With HSE06 hybrid DFT, we obtain for a Zr atom occupying a Si lattice site complexed with the Cu interstitial in alpha-quartz SiO$_{2}$ (charge +2, spin 1/2, about C1 symmetry, nucleus: O with 1 Si at 1.65 Å, 1 Zr at 2.03 Å and 1 Cu at 2.05 Å, 2.05 Å from the atom with the most spin) a ¹⁷O isotropic hyperfine coupling constant of -37.1 MHz, an anisotropic ¹⁷O hyperfine coupling constant b (A∥ = a + 2b) of -11.2 MHz, a ¹⁷O quadrupole coupling constant of 3.63 MHz, a η$_{EFG}$ of 0.81, a Voronoi spin population of the atom of 0.059 electrons and a net s-electron spin within the atom's projector augmented-wave sphere of 0.005 electrons. Calculations on an In atom (neighbours O at 2.06, 2.14, 2.16, 2.18, 2.29 and 2.42 Å; nearest metal Ga at 3.08 Å; 3.84 Å from the defect) at an O vacancy holding one H (charge 0; as H on metal; the missing O was bonded to 2 In, 1 Ga and 1 Zn; nearest metals In at 2.0 Å, Zn at 2.2 Å, Ga at 2.4 Å, In at 2.9 Å and Ga at 3.5 Å) in amorphous In-Ga-Zn oxide (In:Ga:Zn = 2:3:1) with HSE06 on r2SCAN geometries (remark: not checked against measurements; a learned potential made the glass; it may ionize in a larger cell; this method's Ga and In couplings were 30 to 70% too small in two measured radicals; the isotropic part lacks core polarization; this form is never the stable one in HSE06) yield an isotropic hyperfine constant A$_{iso}$ of ¹¹⁵In of 41.9 MHz, a ¹¹⁵In HFCC (smallest-magnitude principal component) of 38.1 MHz, a principal value of A(¹¹⁵In) with the second-largest magnitude of 38.5 MHz and a ¹¹⁵In hyperfine interaction along the principal axis of strongest coupling of 48.9 MHz. Calculations on a Ga atom occupying an Al lattice site complexed with a N vacancy defect in wurtzite AlN (charge 0, spin 1/2, about C1 symmetry, nucleus: Ga with 3 N at 1.97 to 2.00 Å, part of the defect and with the most spin) with PBEsol on HSE06 geometries (remark: the isotropic part lacks core polarization) yield a ⁶⁹Ga isotropic hyperfine coupling of 1886 MHz and a b(⁶⁹Ga) (axial hf term, A∥ = a + 2b) of 49.4 MHz. Calculations on a Zr atom occupying an Y lattice site in cubic Y$_{2}$O$_{3}$ (on the Y site with 6 O neighbours at a mean 2.28 Å, net spin 0 μB at charge +1 and 1 μB at charge 0, in a metastable form at charge +1) with DD-r2SCAN (remark: such values missed their lab check) yield a Franck–Condon energy E$_{FC}$ in final charge state +1, from the ground-state geometry of initial charge state 0 of 1.29 eV, a Huang-Rhys parameter for charge state +1, from the relaxed geometry of charge state 0 of 29, an effective mode energy in charge state +1, one-dimensional +1/0 configuration coordinate of 41 meV and an effective mode energy in charge state 0, one-dimensional +1/0 configuration coordinate of 39 meV. Calculations on one additional Mo atom in normal-density a-SiO$_{2}$ (bond-switching model) (charge +2, mean over cells' lowest sites) with r2SCAN meta-GGA (remark: this method missed its lab check; the glass is a bond-switching model) yield a distance between Mo and the closest atom of 2.20 Å. With r2SCAN on HSE06 geometries, we obtain for a Mg atom occupying a Si lattice site in β-SiC (3C polytype, charge +1, spin 3/2, about Td symmetry, nucleus: Si with 4 C at 1.88 to 1.89 Å, 3.42 Å from the atom with the most spin, mean of 12 alike) (remark: the isotropic part lacks core polarization) a Si-29 contact hyperfine constant of 1.73 MHz and an axial spin-dipolar term b of the ²⁹Si A-tensor (A∥ = a$_{iso}$ + 2b) of -0.11 MHz. With HSE06 ΔSCF on r2SCAN+rVV10 geometries, we obtain for a surface Zn atom (bonded to O and 2 F, and to 2 F of the adsorbate; 2.7 Å below the adsorbate-free surface's top heavy atom) beside reacted NF3 (split into NO (with O from the slab, with no bond to the surface) and 3 × F (on Zn)) on fluorinated wurtzite ZnO(10$\bar{1}$0) with 11.9 F per nm² (coverage 0.75 per nm²) (remark: its lab check passed, but had no case like this; the surface is metastable, as it has a lower form; other products may be lower) a Zn 2p3/2 binding energy shift relative to the substrate peak of 0.93 eV. With HSE06 on r2SCAN geometries, we obtain for an O atom (bonded to 1 In and 2 Ga; 2.80 Å from the defect) at an O vacancy (charge +2; the missing O was bonded to 3 In and 1 Ga; nearest metals In at 2.3 Å, Ga at 2.4 Å, In at 2.5 Å, In at 3.2 Å and Ga at 3.5 Å) in a-In-Ga-O (cation ratio In:Ga = 2:1) (remark: such values missed their lab check; a learned potential made the glass) a NQCC C_Q for ¹⁷O of 4.77 MHz. With RPBE//r2SCAN+rVV10, we obtain for the etch step (*N)(*O)2Si(NH2) + HF(g) → (*N)(*O)SiF(NH2) + *OH (HF breaking the Si-O back bond, with a neighbouring group of the surface as the proton's relay) on amorphous Si$_{2}$N$_{2}$O with NH$_{2}$, OH and NH surface densities of 1.7, 3.4 and 3.4 nm⁻², respectively (at the Si that starts bonded to O at 1.63, O at 1.64, N at 1.71 and N at 1.72 Å, whose 1.63 Å bond breaks, 1.18 nm² cell) (remark: not checked against measurements; its edge-sharing tetrahedra may be unusually reactive; one patch of a glass that a learned potential made; one site of one small amorphous model; the surface is metastable, as it has a lower form) an energy change on forming the product from the separated reactants of 0.14 eV. With DD-PBE0 on HSE06 geometries, we obtain for a Sc atom occupying a Zr lattice site complexed with an O vacancy defect in monoclinic ZrO$_{2}$ (charge 0, spin 1/2, on the O site with 3 Zr at a mean 2.09 Å, about C1 symmetry, nucleus: Zr with 6 O at 2.04 to 2.26 Å, with the most spin) (remark: hardly checked against measurements for such a metal; much of the isotropic part may be the PAW potential's error; the isotropic part is numerically unsure by about 3 MHz; the orbital term is left out, and may be large; the isotropic part lacks core polarization) an isotropic hyperfine parameter a for zirconium-91 of -83.0 MHz. Calculations on a slab of hexagonal wurtzite Al$_{0.67}$Sc$_{0.33}$N(0001) in contact on both sides with the (0001) surface of short-circuited ruthenium electrodes (8 cation planes thick, ordered alloy with zigzag chains of the rarer cation, hcp Ru strained to fit the film, abrupt single-domain model, with 2/3 N added for each outermost cation at its top interface, polarized away from the top interface) with r2SCAN+rVV10 (remark: not checked against measurements) yield a change in electron barrier height at the top interface relative to the stoichiometric interface of 0.97 eV. With HSE06 hybrid DFT, we obtain for a Bi atom occupying an Al lattice site in monoclinic ScAl$_{7}$N$_{8}$ (scandium aluminum nitride) (space group Cm) (an ordered alloy, on the 2a site with 4 N neighbours at a mean 1.91 Å, with the pure elements as reservoirs) (remark: not checked against measurements) a defect formation energy ΔH$_{D}$,q (q = -2, E$_{F}$ = E$_{V}$) of 15.57 eV. With rev-vdW-DF2, we obtain for the band of the antisymmetric Hf-O stretch of OH bonded to two Hf (mixed with the symmetric Hf-O stretch of OH bonded to two Hf; bend of OH bonded to two Hf; 4 modes per cell) on hydroxyl-covered monoclinic HfO$_{2}$(001) with 7.6 bridged OH groups per nm² (1.1 nm² cell) a mean length of the bonds involved in the stretch of 2.154 Å. With r2SCAN molecular dynamics, we obtain for the recoil ejection of SiBr from the surface of HBr-modified Si(100) (0.8 HBr nm⁻² added to the bare p(2×2) buckled-dimer surface) (kick along the outward normal to the group SiBr as a whole, which has 3 Si-Si bonds to the surface and whose Si lies 2.09 Å below the highest atom, 1.18 nm² cell at 0 K, one trajectory after a recoil of 17.86 eV) a largest displacement of any substrate atom when the SiBr fragment breaks free of the surface of 1.39 Å. With DD-r2SCAN, we obtain for a native O interstitial in HfZrO$_{4}$ (hafnium zirconium oxide) (space group Pc) (net spin 0 μB at charge 0 and 1 μB at charge -1) (remark: a lower electronic state was found; one charge is never the lowest (negative U); such values missed their lab check) a Franck–Condon energy E$_{FC}$ in final charge state 0, from the ground-state geometry of initial charge state -1 of 2.92 eV, a Huang-Rhys parameter for charge state 0, from the relaxed geometry of charge state -1 of 48, an effective mode energy in charge state 0, one-dimensional 0/-1 configuration coordinate of 59 meV and an effective mode energy in charge state -1, one-dimensional 0/-1 configuration coordinate of 43 meV. Calculations on an ordered monolayer of the phosphonic acid C8H19O3P (R-PO(OH)2 → RPO3* + H2, R = octyl) on clean rhodium (111) surface (4.02 molecules per nm², 1 per cell) with rev-vdW-DF2 (remark: not checked against measurements) yield an energy change per molecule on reaction of the gas with the uncoated surface (negative if energy is released) of -1.40 eV, a SAM formation energy per area vs the unfunctionalized surface and gas-phase precursor (favorable when negative) of -5.6 eV/nm² and a bare-substrate work function of 5.46 eV. With HSE06 hybrid DFT, we obtain for a Ca atom occupying a Ga lattice site complexed with a Si atom occupying a Ga lattice site in wurtzite GaN (space group P6$_{3}$mc) (charge +1, spin 1/2, about C1 symmetry, nucleus: Ca with 4 N at 2.20 to 2.26 Å, part of the defect, 2.26 Å from the atom with the most spin) (remark: the isotropic part lacks core polarization) a ⁴³Ca hyperfine tensor eigenvalue of smallest absolute value of -9.27 MHz, a ⁴³Ca hyperfine tensor eigenvalue of intermediate absolute value of -9.33 MHz and a largest principal ⁴³Ca hyperfine interaction constant by absolute value of -29.8 MHz. With r2SCAN on r2SCAN+rVV10 geometries, we obtain for a C atom (in C5H7O2; bonded to O and 2 C; one of 2 alike) of reacted acetylacetone (enol) (split into C5H7O2 (on Al) and H (on O)) on hydroxyl-terminated alpha-Al$_{2}$O$_{3}$(1$\bar{1}$02) with 4.1 terminal and 4.1 bridging OH groups per square nanometer (coverage 0.82 per nm²) (remark: other products may be lower) a C Bader charge (ground state) of 0.80 e, a net Bader charge of the core-ionized carbon atom, core-hole charge included of -0.32 e, a Bader electron gain ΔN of the adsorbate in response to core ionization (overestimates the transferred charge) of 0.23 and a range of initial-state C 1s core-level shifts among like atoms (max − min) of 0.24 eV. Calculations on the substitutional Ni-F pair (both on Cu sites) in cubic Cu (space group Fm$\bar{3}$m) (108-site supercell, 3.00 Å apart, on lattice sites 2.53 Å apart, sharing no host neighbours) with r2SCAN meta-GGA yield a magnetic moment on the Ni atom of 0.00 μB and a magnetic moment on the F atom of 0.00 μB. Calculations on the reaction Cu(dmap)2* → Cu(CH$_{3}$N(CH$_{3}$)CH$_{2}$CH(CH$_{2}$)O)(dmap)* + H* on Al-terminated θ-CuAl$_{2}$(001) precovered with 5.5 C$_{2}$H$_{5}$ per nm², dmap being 1-dimethylamino-2-propoxide (1.83 nm² cell, dmap: 1-dimethylamino-2-propoxide) with rev-vdW-DF2 (remark: this method missed its lab check on clean surfaces' barriers; the surface itself rearranges; the layer rearranges into a higher form than its reference, and a lower one may exist) yield an E$_{a}$,app (from the gas-phase reactant) of 0.55 eV and a transition-state destabilisation relative to the clean surface, both energies referenced to the gas (positive = less stable) of 3.54 eV. With r2SCAN meta-GGA, we obtain for interstitial Fe at the 90° Shockley partial in Ge (space group Fd-3m) (Burgers vector 1/6⟨112⟩, line along ⟨110⟩, glide plane (111), core structure: glide set, with the double-period reconstruction, one defect per 16.1 Å of line) a distance between iron and its closest atom in the bulk, charge +1 of 2.51 Å, a Löwdin charge of Fe in the bulk, charge state +1 of 0.82 e and a local magnetic moment of Fe in the bulk host, charge state +1 (Hirshfeld partitioning) of 2.67 μB. Calculations on gaseous NiCl2(tmeda) (name: dichloro(tetramethylethylenediamine)nickel) with binary-encounter-Bethe (BEB) theory on Hartree-Fock orbitals with an ωB97M-V threshold (remark: not checked against measurements) yield a Maxwellian EII rate coefficient at kT_e = 2 eV of 6.5e-16 m³/s, a Maxwellian EII rate coefficient at kT_e = 3 eV of 5.2e-15 m³/s, a Maxwellian EII rate coefficient at kT_e = 5 eV of 3.4e-14 m³/s and a Maxwellian EII rate coefficient at kT_e = 10 eV of 1.8e-13 m³/s. With HSE06 on r2SCAN geometries, we obtain for an O atom (bonded to 1 In and 2 Ga; 2.74 Å from the defect) at an O vacancy (charge 0; the missing O was bonded to 3 Ga and 1 Zn; nearest metals Ga at 1.4 Å, Ga at 1.8 Å, Ga at 2.4 Å, Zn at 2.5 Å and Ga at 3.7 Å) in amorphous mixed oxide of indium, gallium and zinc in the atomic proportions 1:4:1 (remark: such values missed their lab check; a learned potential made the glass) a NQCC C_Q for ¹⁷O of 3.94 MHz. Calculations on an O vacancy with one H 2.3 Å away (charge 0; as H on metal; the missing O was bonded to 3 In and 1 Zn; the metals nearest to the vacant site are In at 1.9 Å, In at 2.0 Å, In at 2.7 Å, Zn at 2.7 Å and In at 3.4 Å) in amorphous mixed oxide of indium, gallium and zinc in the atomic proportions 5:1:3 with HSE06 hybrid DFT (remark: not checked against measurements; a learned potential made the glass; the structure isn't a minimum in HSE06) yield an energy above the average of the two neighbouring charge states (positive values indicate a form that is never stable) of 1.44 eV.